{"formula": "monoclinic Ca₃AlN₃", "sg": "P2₁/c", "case": "temp. 300 K", "xc": "r2SCAN meta-GGA", "frequency below which heat is carried (50%) [cm-1]": 73, "frequency below which heat is carried (90%) [cm-1]": 238}
{"formula": "Li2FeBr4", "sg": "Cmmm", "xc": "r2SCAN+U", "rms displacement at 298 K (Br, a) [Å]": 0.132, "rms displacement at 298 K (Br, b) [Å]": 0.126, "rms displacement at 298 K (Br, c) [Å]": 0.126}
{"formula": "wurtz-stannite AgCd2GaSe4", "sg": "Pmn21", "xc": "r2SCAN+rVV10 and r2SCAN", "elastic constant (C44) [GPa]": 12.8, "elastic constant (C55) [GPa]": 13.4, "elastic constant (C66) [GPa]": 14.4}
{"formula": "monocarboaluminate (Ca₄Al₂(CO₃)(OH)₁₂·5H₂O)", "xc": "r2SCAN and r2SCAN+rVV10", "highest polar longitudinal frequency [cm-1]": 3837}
{"formula": "MgZnSnO4", "sg": "Imma", "case": "at 600 K", "xc": "r2SCAN meta-GGA", "lattice thermal conductivity (a) [W/(m K)]": 8.5, "lattice thermal conductivity (b) [W/(m K)]": 11, "lattice thermal conductivity (c) [W/(m K)]": 7.8}
{"formula": "epsilon-TaN", "sg": "P-62m", "xc": "r2SCAN+SOC", "remark": "The undoped crystal's own electrons and holes change the coefficient by 10 μV/K or more up to 10²⁰ per cm³ at 300 K, up to 10²¹ at 600 K and up to 10²¹ at 900 K, and the second set's often at heavier doping and lower temperature too. Those values, of which some even have their sign reversed, hang on the overlap, and on giving electrons and holes the same relaxation time. r2SCAN can close a real gap. HSE06 gives these bands no gap", "undoped Seebeck coefficient with scattering by density of states (300 K) [μV/K]": 6, "undoped Seebeck coefficient with scattering by density of states (600 K) [μV/K]": 13, "undoped Seebeck coefficient with scattering by density of states (900 K) [μV/K]": 18}
{"formula": "AgAlTeSe", "sg": "Cc", "case": "at 300 K", "xc": "r2SCAN+rVV10", "frequency below which heat is carried (50%) [cm-1]": 24, "frequency below which heat is carried (90%) [cm-1]": 99}
{"formula": "tetragonal Sc₃As₂Te", "sg": "I4/mmm", "xc": "PBEsol+SOC", "plasma energy [eV]": 4.0, "root mean square Fermi speed [×10⁶ m/s]": 0.64, "states of both spins at Fermi level [per eV per atom]": 0.31, "electron phonon coupling lambda": 0.24, "transport electron phonon coupling": 0.30, "phonon energy below which half of the transport coupling lies [meV]": 22}
{"formula": "cubic Be₃Mn₄Si₃O₁₂Se", "sg": "P-43n", "xc": "r2SCAN+U", "mean on site force constant (Be) [N/m]": 255, "mean on site force constant (Mn) [N/m]": 150, "mean on site force constant (Si) [N/m]": 753, "mean on site force constant (O) [N/m]": 327, "mean on site force constant (Se) [N/m]": 115}
{"formula": "monoclinic MnSc₂S₄", "sg": "C2/m", "xc": "r2SCAN and HSE06", "electronic permittivity": 6.58, "ionic permittivity": 10.9, "refractive index": 2.57, "birefringence": 0.147, "reflectance below the gap": 0.193, "electronic polarisability [Å³ per formula unit]": 22.0}
{"formula": "β-WB", "sg": "Cmcm", "case": "at 600 K", "xc": "r2SCAN meta-GGA", "frequency below which heat is carried (50%) [cm-1]": 106, "frequency below which heat is carried (90%) [cm-1]": 174}
{"formula": "orthorhombic Ca₂NiPdZn", "sg": "Imm2", "xc": "r2SCAN meta-GGA", "plasma energy [eV]": 4.9, "root mean square Fermi speed [×10⁶ m/s]": 0.63, "states of both spins at Fermi level [per eV per atom]": 0.47, "electron phonon coupling lambda": 0.24, "transport electron phonon coupling": 0.24, "phonon energy below which half of the transport coupling lies [meV]": 14}
{"formula": "half-Heusler NbIrGe", "sg": "F-43m", "xc": "r2SCAN meta-GGA", "strongest infrared line [cm-1]": 219, "strongest infrared line's intensity [km/mol]": 1265, "total infrared intensity [km/mol]": 1365, "highest polar longitudinal frequency [cm-1]": 265}
{"formula": "TiAsTe", "sg": "Immm", "xc": "r2SCAN+SOC", "remark": "The undoped crystal's own electrons and holes change the coefficient by 10 μV/K or more up to 10²¹ per cm³ at 300 K, up to 10²¹ at 600 K and up to 10²¹ at 900 K, and the second set's often at heavier doping and lower temperature too. Those values, of which some even have their sign reversed, hang on the overlap, and on giving electrons and holes the same relaxation time. r2SCAN can close a real gap. HSE06 gives these bands no gap", "undoped Seebeck coefficient with scattering by density of states (300 K) [μV/K]": -4, "undoped Seebeck coefficient with scattering by density of states (600 K) [μV/K]": -14, "undoped Seebeck coefficient with scattering by density of states (900 K) [μV/K]": -25}
{"formula": "trigonal InGeS₃", "sg": "P-31m", "case": "temp. 600 K", "xc": "r2SCAN+rVV10", "frequency below which heat is carried in 100 nm grains (50%) [cm-1]": 51, "frequency below which heat is carried in 100 nm grains (90%) [cm-1]": 109}
{"formula": "YNi2SbO6", "sg": "R3", "xc": "r2SCAN+U", "vibrational free energy (50 K) [meV/atom]": 66, "vibrational free energy (100 K) [meV/atom]": 65, "vibrational free energy (200 K) [meV/atom]": 57, "vibrational free energy (298 K) [meV/atom]": 42, "vibrational free energy (600 K) [meV/atom]": -42, "vibrational free energy (1000 K) [meV/atom]": -207}